DFT results

Crystal, Case, Theory, Remark, Result
H interstitial in amorphous In-Ga-O (In:Ga = 1:5), "180-atom sample no. 7, Fermi level at the conduction band minimum, against ½H2", HISS, "a learned potential made the glass; the activation energy is too high, to judge by measurements", "E_f + Em (lowest formation energy, long-range migration barrier), q = +1 1.26 eV"
amorphous Ta2O5 with 4.7 OH per nm², "reaction C4H10O3P* + H2 → BuPO3H2 + H* at a full inhibitor layer of butylphosphonic acid (bound by BuPO3H2 + OH* → PC4H10O3* + H2O; 4.7 per nm²), 1.27 nm² cell, gas at 10 Pa", transition-state theory on ωB97M-V//r²SCAN+rVV10, r2SCAN+rVV10 missed its lab check on layers' densities and losses; one patch of a glass that a learned potential made; the loss may only thin the layer; the reference surface relaxed to a lower form; the slab has a lower form, "log10(r_net / s⁻¹) per site at 150 °C, competing reactions neglected -22.8; log10(r_net / s⁻¹) per site at 250 °C, competing reactions neglected -16.3; log10(r_net / s⁻¹) per site at 350 °C, competing reactions neglected -12.0; log10(r_net / s⁻¹) per site at 450 °C, competing reactions neglected -8.8"
amorphous form of In₂O₃, "In atom (bonded to 4 O; 3.84 Å from the defect) at an O vacancy (charge +2; the missing O was bonded to 3 In; nearest metals In at 2.4 Å, In at 2.6 Å, In at 2.8 Å, In at 3.8 Å and In at 3.9 Å)", DFT (r2SCAN), "not checked against measurements; a learned potential made the glass; without the cell's charged background, about 0.2 eV higher per unit of positive charge; with the core hole its sign may differ", "ΔEB(In 1s, initial state) with respect to the pristine-film In average 0.30 eV; In 1s BE shift (initial state only, same atom, defective minus pristine) -0.03 eV"
low-density a-InGaZnO₄ model with ρ = 4.75 g·cm⁻³, "Zn atom (bonded to 3 O; 3.64 Å from the defect) at an O vacancy (charge 0; the missing O was bonded to 1 In and 1 Ga; nearest metals In at 1.6 Å, Ga at 1.6 Å, In at 3.2 Å, Zn at 3.6 Å and Ga at 3.8 Å)", DFT (r2SCAN), not checked against measurements; a learned potential made the glass; with the core hole its sign may differ, "ΔEB(Zn 1s, initial state) with respect to the pristine-film Zn average 0.41 eV; Zn 1s BE shift (initial state only, same atom, defective minus pristine) 0.09 eV"
hydrogen-passivated Si₀.₅Ge₀.₅(100)-2×1 surface (one H on each dimer atom), "O atom (in C5H13AlO; bonded to C and Al, and to Si of the surface) of reacted AlMe2(OiPr) (inserted into a surface Ge-Si bond), coverage 0.82 per nm²", r²SCAN ΔSCF on r²SCAN+rVV10 geometries, not checked against measurements; one random arrangement of the alloy; other products may be lower, O 1s CLS vs. the central O of C–O–Al in gaseous Me2AlOiPr 0.89 eV; initial-state part of the O 1s shift (relative to O bonded to C and Al in gaseous AlMe2(OiPr)) 2.81 eV; final-state (screening) part of the O 1s shift (relative to O bonded to C and Al in gaseous AlMe2(OiPr)) -1.92 eV
gas-phase protolysis MoH2Cp2 + HI → MoHCp2I + H2, -, ωB97X-D3(BJ), -, "bond length r(Mo–H) (reactant 1, reacting bond) 1.67 angstrom; Mayer bond order (MBO) of the reactive Mo–H bond in the first reactant 0.84; Hirshfeld charge of Mo in the first reactant 0.35 e; length of the reacting H–I bond in the second reactant 1.61 angstrom; Mayer bond order (MBO) of the reactive H–I bond in the second reactant 0.99"
wurtzite GaN(0001) capacitor with shorted RhAl(110) electrodes, "8 cation planes thick, CsCl-type RhAl strained to fit the film, abrupt single-domain model", HSE06 band edges on the r²SCAN+rVV10 line-up, "this method missed its lab check; the electrode is strained by up to 7.4%; in GaN, electron barriers came out too high and hole barriers too low", electron barrier Φe at the interface with negative bound polarization charge 0.94 eV; electron SBH at the interface on the head side of the polarization vector 1.72 eV; p-type SBH (polarization away from the interface) 2.30 eV; EF − EV at the interface that the polarisation points towards 1.52 eV
bare Cu(111) slab, "reaction HfCpCl3 → Hf(C5H5)Cl2* + Cl* (HfCpCl3 = trichloro(cyclopentadienyl)hafnium) at a full inhibitor layer of butanethiol (bound by BuSH → C4H9S* + ½ H2; 6.1 per nm²), less one molecule per cell,, 1.48 nm² cell, gas at 10 Pa", transition-state theory on optB88-vdW//r²SCAN+rVV10, "not checked against measurements; a product has no bond to the surface, and might desorb; the product can fall back, so it assumes a further step that takes 1 s; with estimated vibrations", "log10(r_net / s⁻¹) per site at 150 °C, competing reactions neglected -26.5; log10(r_net / s⁻¹) per site at 250 °C, competing reactions neglected -22.6; log10(r_net / s⁻¹) per site at 350 °C, competing reactions neglected -21.1"